Computed values

With HSE06 (partly with r2SCAN force constants) + T-matrix and Boltzmann transport, we obtain for Sr on the Zn site (SrZn) in zinc monoxide (neutral, 1e20 defects/cm³) (remark: the same calculation in r2SCAN missed its lab check) a mean phonon-defect scattering rate at 1.5 THz (mass perturbation only) of 0.11 ns⁻¹, a mean phonon-defect scattering rate at 2 THz (mass perturbation only) of 0.47 ns⁻¹, a mean phonon-defect scattering rate at 3 THz (mass perturbation only) of 6.9 ns⁻¹ and a mean phonon-defect scattering rate at 4 THz (mass perturbation only) of 6.7 ns⁻¹.
With HSE06 (partly with r2SCAN force constants) + T-matrix and Boltzmann transport, we obtain for Ca at a substitutional site (CaC) in diamond (carbon) (neutral, 1e20 defects/cm³) (remark: the same calculation in r2SCAN missed its lab check; rough, as its electronic state depends on the k-points) a mean phonon-defect scattering rate at 4 THz (mass perturbation only) of 0.25 ns⁻¹, a mean phonon-defect scattering rate at 6 THz (mass perturbation only) of 1.6 ns⁻¹, a mean phonon-defect scattering rate at 8 THz (mass perturbation only) of 7.5 ns⁻¹, a mean phonon-defect scattering rate at 12 THz (mass perturbation only) of 140 ns⁻¹, a mean phonon-defect scattering rate at 16 THz (mass perturbation only) of 130 ns⁻¹ and a mean phonon-defect scattering rate at 24 THz (mass perturbation only) of 69 ns⁻¹.
With PBEsol (partly with r2SCAN force constants) + T-matrix and Boltzmann transport, we obtain for Ru on the Si site (RuSi) in 4H-carborundum (4H polytype, hexagonal (h) Si site, charge +1, 1 unpaired electron, no free-carrier scattering, 1e20 defects/cm³) (remark: the same calculation in r2SCAN missed its lab check on dopants that give free carriers; leaves out scattering by the defect's spin or reorientation; rough, as its electronic state depends on the k-points; the force constants are rough; sensitive to a small gap between the defect's levels) a mean phonon-defect scattering rate at 2 THz (mass perturbation only) of 0.70 ns⁻¹, a mean phonon-defect scattering rate at 3 THz (mass perturbation only) of 5.2 ns⁻¹, a mean phonon-defect scattering rate at 4 THz (mass perturbation only) of 33 ns⁻¹, a mean phonon-defect scattering rate at 6 THz (mass perturbation only) of 300 ns⁻¹, a mean phonon-defect scattering rate at 8 THz (mass perturbation only) of 76 ns⁻¹ and a mean phonon-defect scattering rate at 12 THz (mass perturbation only) of 60 ns⁻¹.